At the HSE06 level, S on C's site next to vanadium (V, which isn't a vacancy) on Si's site in 4H-SiC (space group P63mc) (in its lowest form at each charge) (remark: not checked against measurements) shows a defect level E(+1/0) − E_v, hydrostatic strain with ΔV/V₀ = -1.5% of 2.868 eV, a defect level E(+1/0) − E_v, hydrostatic strain with ΔV/V₀ = +1.5% of 2.809 eV, a CTL (+1/0) referenced to the valence band edge, -2% in-plane biaxial strain on (001) of 2.879 eV, a CTL (+1/0) referenced to the valence band edge, +2% in-plane biaxial strain on (001) of 2.607 eV, a CTL (+1/0) from the valence band edge at -1% strain, [100] uniaxial loading, most favourable orientation of 2.793 eV and a CTL (+1/0) from the valence band edge at +1% strain, [100] uniaxial loading, most favourable orientation of 2.770 eV.
According to HSE06, a defect pair of titanium incorporated on the hafnium sublattice and strontium incorporated on the hafnium sublattice in o-HfO2 (space group Pca2_1, No. 29) (in its lowest form at each charge) (remark: the pair may not be bound; the supercell may bias an open shell's anisotropy; its two charges lie on unlike sites or axes; not checked against measurements) has a defect level E(-2/-3) − E_v, hydrostatic strain with ΔV/V₀ = -1.5% of 4.250 eV, a defect level E(-2/-3) − E_v, hydrostatic strain with ΔV/V₀ = +1.5% of 4.090 eV, a CTL (-2/-3) referenced to the valence band edge, -2% in-plane biaxial strain on (001) of 4.264 eV, a CTL (-2/-3) referenced to the valence band edge, +2% in-plane biaxial strain on (001) of 4.114 eV, a Fermi level above E_V at which the stable charge state changes between -2 and -3, at -1% strain under uniaxial stress along [100] of 4.155 eV and a Fermi level above E_V at which the stable charge state changes between -2 and -3, at +1% strain under uniaxial stress along [100] of 4.173 eV.